Calculations on the gas-phase reaction InCl2(NiPr2) → InCl2(NHiPr) + propene with transition-state theory on r2SCAN-D4//PBE0-D3(BJ) (remark: not checked against measurements) yield a common logarithm of the unimolecular rate coefficient in the high-pressure limit (s⁻¹), 200 °C of -12.6, a common logarithm of the unimolecular rate coefficient in the high-pressure limit (s⁻¹), 300 °C of -8.0 and a common logarithm of the unimolecular rate coefficient in the high-pressure limit (s⁻¹), 400 °C of -4.8.

With transition-state theory on ωB97M(2)//PBE0-D3(BJ), we obtain for the gas-phase reaction Mo(OEt)6 → MoH(OEt)5 + MeCHO (remark: not checked against measurements) a common logarithm of the unimolecular rate coefficient in the high-pressure limit (s⁻¹), 200 °C of -7.6, a common logarithm of the unimolecular rate coefficient in the high-pressure limit (s⁻¹), 300 °C of -3.9 and a common logarithm of the unimolecular rate coefficient in the high-pressure limit (s⁻¹), 400 °C of -1.3.

With transition-state theory on r2SCAN-D4//PBE0-D3(BJ), we obtain for the gas-phase reaction InCl2(NHMe) → InHCl2 + HN=CH2 (remark: not checked against measurements) a common logarithm of the unimolecular rate coefficient in the high-pressure limit (s⁻¹), 200 °C of -4.3, a common logarithm of the unimolecular rate coefficient in the high-pressure limit (s⁻¹), 300 °C of -1.3 and a common logarithm of the unimolecular rate coefficient in the high-pressure limit (s⁻¹), 400 °C of 0.9.

Calculations on the gas-phase reaction GeH3(nPr) → GeH2 + C3H8 with transition-state theory on ωB97M-V//PBE0-D3(BJ) (remark: not checked against measurements) yield a common logarithm of the unimolecular rate coefficient in the high-pressure limit (s⁻¹), 200 °C of -14.1, a common logarithm of the unimolecular rate coefficient in the high-pressure limit (s⁻¹), 300 °C of -9.2 and a common logarithm of the unimolecular rate coefficient in the high-pressure limit (s⁻¹), 400 °C of -5.8.

Calculations on the gas-phase reaction B(OiPr)3 → BH(OiPr)2 + Me2CO with transition-state theory on ωB97M(2)//PBE0-D3(BJ) (remark: not checked against measurements) yield a common logarithm of the unimolecular rate coefficient in the high-pressure limit (s⁻¹), 200 °C of -16.9, a common logarithm of the unimolecular rate coefficient in the high-pressure limit (s⁻¹), 300 °C of -11.5 and a common logarithm of the unimolecular rate coefficient in the high-pressure limit (s⁻¹), 400 °C of -7.6.

Calculations on the gas-phase reaction ZrCp2(OiPr)2 → ZrCp2(OH)(OiPr) + propene with transition-state theory on PBE0-D3(BJ) (remark: not checked against measurements) yield a common logarithm of the unimolecular rate coefficient in the high-pressure limit (s⁻¹), 200 °C of -14.8, a common logarithm of the unimolecular rate coefficient in the high-pressure limit (s⁻¹), 300 °C of -9.8 and a common logarithm of the unimolecular rate coefficient in the high-pressure limit (s⁻¹), 400 °C of -6.2.

Calculations on the gas-phase reaction WO(NMe2)4 → W(O)H(NMe2)3 + MeN=CH2 with transition-state theory on ωB97M-V//PBE0-D3(BJ) (remark: not checked against measurements) yield a common logarithm of the unimolecular rate coefficient in the high-pressure limit (s⁻¹), 200 °C of -5.0, a common logarithm of the unimolecular rate coefficient in the high-pressure limit (s⁻¹), 300 °C of -1.9 and a common logarithm of the unimolecular rate coefficient in the high-pressure limit (s⁻¹), 400 °C of 0.2.

Calculations on the gas-phase reaction BMe2(NHEt) → BHMe2 + HN=CHMe with transition-state theory on CCSD(T)//PBE0-D3(BJ) (remark: not checked against measurements) yield a common logarithm of the unimolecular rate coefficient in the high-pressure limit (s⁻¹), 200 °C of -13.3, a common logarithm of the unimolecular rate coefficient in the high-pressure limit (s⁻¹), 300 °C of -8.7 and a common logarithm of the unimolecular rate coefficient in the high-pressure limit (s⁻¹), 400 °C of -5.4.